{"compound": "TaZr2N3", "space_group": "I4/mmm", "system": "[100] axis strained uniaxially by +3%", "method": "r2SCAN", "remark": "doubtful", "energy relative to the unstrained cell [meV/atom]": 8.709}
{"compound": "SiCO4", "space_group": "P2", "system": "ε_biax = -1.2% in the (010) plane", "method": "PBEsol", "energy relative to the unstrained cell [meV/atom]": 2.437, "mean in-plane stress, positive in tension [GPa]": -3.404}
{"compound": "PbFI", "system": "free-standing 2D crystal, biaxially strained in plane by +0.75%", "method": "PBEsol", "energy relative to the unstrained cell [meV/atom]": 0.268, "mean in-plane stress, positive in tension [N/m]": 0.436}
{"compound": "Ti2CN", "space_group": "P4/mmm", "system": "under biaxial strain of +3% in the (001) plane, other dimensions fixed", "method": "LDA (VWN)", "remark": "doubtful: it includes the strain energy of another functional's geometry", "energy relative to the unstrained cell [meV/atom]": 59.95}